Calculated properties

When the reaction O-Hf(OMe)3* + H → O-Hf(OMe)2* + MeOH (ligand's removal by a hydrogen atom; following O-H* + Hf(OMe)4 → O-Hf(OMe)3* + MeOH; the grafted Hf is bonded to one O and one OH of the surface) on α-cristobalite SiO2(101) with 4.9 single silanols per nm² (1.63 nm² cell) is calculated with ωB97M-V//r2SCAN+rVV10 (remark: not checked against measurements), the E_ads of the unreacted molecule (negative = bound) is 0.08 eV, the reaction energy ΔE, separated reactants → separated products is 0.79 eV, the reaction energy excluding product desorption (separated reactants to adsorbed products) is 0.07 eV and the energy needed to release the adsorbed product into the gas phase is 0.72 eV.

We ran HSE06-D3(BJ)//r2SCAN+rVV10 with a ωB97M-V cluster correction on the etch step (*Si)2SiCl2 + HF(g) → (*Si)SiCl2F + *SiH (HF breaking the Si-Si back bond; once the site has reacted with 1 Cl2) on chlorine-passivated Si(100)-2×1 surface with one chlorine atom on each dimer atom (computational cell spanning 1.18 nm² in the surface plane) (remark: not checked against measurements; includes the strain of a crowded layer) and found that its adsorption energy ΔE_ads of the unreacted species (more negative = more strongly bound) is -0.15 eV and its E(product) − E(separated reactants) is -1.87 eV.

We ran HSE06-D3(BJ)//r2SCAN+rVV10 on the etch step (*Ge)GeCl3 + Cl(g) → *Ge• + GeCl4(g) (Cl• breaking the last Ge-Ge back bond; once the site has reacted with 2 Cl2) on Si0.5Ge0.5(100)-(2×1) with one Cl per dimer atom (initial coordination shell of one Ge at the site: 3 Cl at 2.17, 2.17 and 2.18 Å, 1 Ge at 2.57 Å, supercell area 1.22 nm²) (remark: not checked against measurements; includes the strain of a crowded layer; one random arrangement of the alloy; without the halogen atom's spin-orbit coupling) and found that its adsorption energy E_ads prior to reaction, with negative values for exothermic adsorption is -0.30 eV, its overall reaction energy, separated reactants to separated products is -3.11 eV and its E(adsorbed products) − E(separated reactants) is -3.55 eV.